DFT results

Calculations on zinc-doped wurtzite BeO (50% of cation sites) (zero stress, one Be24Zn24O48 special quasirandom structure (SQS), single-domain) with r²SCAN (remark: not checked against measurements) yield a piezoelectric constant d33 of 5.7 pm/V, a piezoelectric constant d31 of -2.6 pm/V, a piezoelectric constant d15 of -3.6 pm/V and a piezoelectric constant d33,f of a clamped film (along c) of 3.66 pm/V.
With scalar-relativistic ωB97M-V, we obtain for the Mg–Sb pair (neutral atoms, isolated) (lowest state found, E(AB) − E(A) − E(B)) (remark: not checked against measurements) an interaction energy (2 Å apart) of 2.311 eV, an interaction energy (2.2 Å apart) of 0.724 eV, an interaction energy (2.4 Å apart) of 0.078 eV and an interaction energy (2.6 Å apart) of -0.212 eV.
With HSE06 on r2SCAN geometries, we obtain for an O atom (bonded to 4 In; 2.69 Å from the defect) at an O vacancy holding two H (charge +2; as one H on metal and a hydroxyl; the missing O was bonded to 4 In; nearest metals In at 2.1 Å, In at 2.2 Å, In at 2.7 Å, In at 3.1 Å and In at 3.5 Å) in amorphous In-Zn oxide (In:Zn = 2:1) (remark: such values missed their lab check; a learned potential made the glass) a quadrupole coupling C_Q of ¹⁷O of -2.21 MHz.
With r2SCAN+rVV10, we obtain for a slab model of the orthorhombic Pca21 HfO2 (011) surface (free-standing, 8 cation layers) (polarized along c, with F⁻ adsorbates on the positive surface and fluorine substituted for oxygen on the negative, each at a coverage of 1 per 37 Å²) (remark: not checked against measurements; rough, as the bare film leaves this phase) an energy change from the bare film (per pair of charges put on the faces, taking up HF and giving off H2O, negative if favorable) of -2.463 eV.
With r²SCAN, we obtain for InP3 in R-3m (r2SCAN structure) a ballistic conductance per area (across the (0001) plane) of 0.0847 ×10¹⁵ S/m², a ballistic conductance per area (across the (10-10) plane) of 0.0827 ×10¹⁵ S/m², a ballistic conductance per area (across the (11-20) plane) of 0.0824 ×10¹⁵ S/m² and a ballistic conductance per area (across the (10-11) plane) of 0.0818 ×10¹⁵ S/m².
Calculations on the reaction O-MoCl4* + HCOOH → O-MoCl3(O2CH)* + HCl (co-reactant's ligand exchange; following O-H* + MoCl5 → O-MoCl4* + HCl; the grafted Mo is bonded to one O of the surface) on hydroxylated (101) surface of α-cristobalite SiO2, 4.9 OH nm⁻², all single silanols (surface supercell of 1.63 nm²) with rev-vdW-DF2//r2SCAN+rVV10 (remark: not checked against measurements) yield an adsorption energy before reaction (negative if bound) of -0.78 eV, a reaction energy (from the separated reactants to the separated products) of -0.10 eV and a reaction energy (from the separated reactants to the adsorbed products, before desorption) of -0.14 eV.
Calculations on substitutional As (As_C) in carbon in #227 (M_tot = 0 μ_B at q = +1, M_tot = 1 μ_B at q = 0) with HSE (remark: such barriers missed their lab check, and real ones can be far lower) yield a Marcus capture barrier (electron capture at charge +1) of 0.01 eV.
With HISS + transition-state theory with r2SCAN prefactors, we obtain for an O vacancy in amorphous In-Ga-Zn oxide (In:Ga:Zn = 3:1:1) (168-atom sample no. 7) (remark: a learned potential made the glass; not checked against measurements; corrected for the glass's own relaxation) a log10 of the defect's diffusivity in cm²/s (charge +2, at 100 °C) of -16.2, a log10 of the defect's diffusivity in cm²/s (charge +2, at 200 °C) of -13.0, a log10 of the defect's diffusivity in cm²/s (charge +2, at 300 °C) of -10.9 and a log10 of the defect's diffusivity in cm²/s (charge +2, at 400 °C) of -9.4.